{"formula": "MoTe2 (2H polytype, P63/mmc) containing 2.6×10²⁰ Re atoms per cm³ on 2% of its Mo lattice sites", "case": "layered bulk, q = 0 dopants in a periodic supercell, cell fixed at the host r2SCAN+rVV10 lattice, dopant site mm2, spin-orbit coupling not included", "xc": "TASK on r2SCAN+rVV10 geometries", "remark": "not checked against measurements; another form is close in energy, and other methods may prefer it; other states lie between the host-like edges", "calculated Eg(doped) − Eg(undoped), taken between host-like band edges [eV]": 0.004}
{"formula": "cobalt", "sg": "P6_3/mmc, #194", "case": "self-supporting film (orientation (10-10), thickness 2.98 nm), thickness 28 atomic layers, two Co-terminated surfaces, each cut 0.71 Å above the underlying layer, T = 300 K, I ∥ [1-210]", "xc": "r2SCAN on rescaled PBEsol geometries", "remark": "not checked against measurements; a lower magnetic state may have been missed", "ballistic conductance per unit width at E − EF = -0.2 eV [G₀/nm]": 38.6, "ballistic conductance per unit width at E − EF = -0.1 eV [G₀/nm]": 40.1, "ballistic conductance per unit width at E − EF = +0.1 eV [G₀/nm]": 42.6, "ballistic conductance per unit width at E − EF = +0.2 eV [G₀/nm]": 43.7}
{"formula": "elementary step Al(CH3)2Cl* → Al(CH3)Cl* + CH3* over the Al termination of Al3Ta(110) in the presence of preadsorbed chlorine (8.6 atoms/nm²)", "case": "supercell area of 1.4 nm²", "xc": "RPBE//rev-vdW-DF2", "remark": "the layer has a lower arrangement that the search missed; the surface itself rearranges; may include a further rebuilding of the surface; no saddle, and the path may rise further", "maximum energy along the proposed reaction path, relative to the gas-phase reactant [eV]": 2.67}
{"formula": "fluorinated monoclinic HfO2(-111) surface (18.3 F/nm²)", "case": "F atom (bonded to C; one of 2 alike) of intact adsorbed CHF3, surface coverage 0.76 nm⁻²", "xc": "r2SCAN on r2SCAN+rVV10 geometries", "remark": "the surface is metastable, as it has a lower form", "ground-state partial charge on F from Bader analysis [e]": -0.66, "Bader charge of F with the core hole (hole charge included) [e]": 0.09, "increase in the adsorbate's Bader electron population with the core hole (an overestimate of the charge transfer)": 0.05}
{"formula": "OH-terminated α-cristobalite SiO2(101) with 4.9 single Si-OH groups per nm²", "case": "band of the bend of OH bonded to La and Si (mixed with the Si-O stretch of OH bonded to La and Si; the 2nd highest in wavenumber of 3 such; one mode per cell) at the reacting site after the step La-O-H* + HfCl4 → La-O-HfCl3* + HCl (earlier: LaCp3 binds at O-H and loses Cp as CpH, then H2O replaces the grafted group's Cp with OH, releasing CpH (twice)), 1.6 nm² surface cell", "xc": "r2SCAN+rVV10", "remark": "such values missed their lab check in r2SCAN+rVV10; the product may have lower forms", "harmonic vibrational wavenumber ν̃ [cm^-1]": 931}
{"formula": "the aqueous cleavage of the Si-O bond of Si(OH)3-OH by F⁻", "case": "4 further explicit waters, etchant at 1 mol/L, associative path", "xc": "r2SCAN-D4/SMD//B3LYP-D4", "remark": "this method missed its lab check", "Gibbs free energy barrier at 25 °C (largest rise from the reactants or any preceding minimum) [kJ mol⁻¹]": 60.9, "common logarithm of the transition-state theory (TST) rate per bond per second in 1 molar etchant at 25 °C": 2.1}
{"formula": "HZO", "sg": "Pc, #7", "case": "substitutional chromium impurity at the hafnium site, polar orthorhombic phase, Hf and Zr in alternate (001) planes, charge -2, spin 2, about C1 symmetry, nucleus: Zr with 7 O at 2.05 to 2.24 Å, 3.39 Å from the atom with the most spin", "xc": "HSE", "remark": "hardly checked against measurements for such a metal; the isotropic part is numerically unsure by about 3 MHz; the isotropic part lacks core polarization", "a_iso(⁹¹Zr) [MHz]": -0.95}
{"formula": "AlCu3", "sg": "Pmmn, #59", "case": "self-supporting film (orientation (001), thickness 0.89 nm), a shorter than b, 8 atomic layers, Al/Cu-terminated on both faces, cut 0.77 Å above the next Cu layer", "xc": "RPBE on rescaled r2SCAN geometries", "remark": "this method missed its lab check on elements' work functions", "Φ [eV]": 4.34}
{"formula": "SiCl2F2(ads) → SiClF2(ads) + Cl(ads) on Si-terminated Mo5Si3(110)", "xc": "r2SCAN+rVV10//rev-vdW-DF2", "remark": "the same calculation in rev-vdW-DF2 missed its lab check", "Ea from the adsorbed reactant [eV]": 0.57, "TS energy vs. gas-phase reactant [eV]": 0.20}
{"formula": "Co(CO)2(NO)* → Co(CO)(NO)* + CO* on Co/Si-terminated CoSi2(110)", "xc": "optB88-vdW//rev-vdW-DF2", "remark": "the same calculation in rev-vdW-DF2 missed its lab check; the saddle has no imaginary mode on a rigid slab", "Ea from the adsorbed reactant [eV]": 0.01}
{"formula": "gaseous MoCp(allyl)(CO)2", "case": "name: (allyl)dicarbonyl(cyclopentadienyl)molybdenum", "xc": "binary-encounter-Bethe (BEB) theory on G0W0 levels//ωB97X-D3(BJ)", "remark": "not checked against measurements", "peak value of the total electron ionisation cross-section Q_ion [Å²]": 32.6, "electron ionization (EI) cross-section peak energy [eV]": 74}
{"formula": "zircon-type hafnium orthosilicate", "case": "substitutional titanium impurity at the hafnium site, charge -1, spin 1/2, about D2d symmetry, nucleus: Si with 4 O at 1.61 to 1.63 Å, 2.97 Å from the atom with the most spin, mean of 2 alike", "xc": "r2SCAN on HSE06 geometries", "remark": "the isotropic part lacks core polarization", "²⁹Si a_iso [MHz]": -0.76, "²⁹Si anisotropic HFCC A_aniso (A∥ = A_iso + 2A_aniso) [MHz]": -0.54}